r2SCAN+rVV10 run on (101) surface of α-cristobalite SiO2 with 4.9 Q³ silanols per nm², reaction Y-O-H* + ZrCl4 → Y-O-ZrCl3* + HCl (next cycle's ligand exchange; following O-H* + YCp3 → O-Y(C5H5)2* + CpH and then O-Y(C5H5)2* + H2O → O-Y(C5H5)(OH)* + CpH and then O-Y(C5H5)(OH)* + H2O → O-Y(OH)2* + CpH; the grafted Y is bonded to three O and one OH of the surface), simulation cell of area 1.63 nm² (remark: not checked against measurements; a surface group had already gained or lost an atom, unlike in the equation; includes a rearrangement of the surface; the starting fragment isn't quite the equation's) finished: E(pre-reaction complex) − E(surface) − E(gas-phase reactant) = -2.55 eV